{"formula": "HgZn5S4Se2", "sg": "P3m1, no. 156", "xc": "r²SCAN", "ρ_calc [g/cm^3]": 5.215, "average distance from each atom to its closest neighbor [Å]": 2.364, "a [Å]": 3.927, "lattice parameter c [Å]": 19.41, "average Hg-site bond length (4 nearest neighbors) [Å]": 2.549}